Simulation summary

Crystal; Symmetry; Functional; Formation enthalpy [eV per atom]
monoclinic RbNa₂SbSeS₃; Cm; r²SCAN; -1.0
cubic VW; Pm3̄m; r²SCAN; -0.1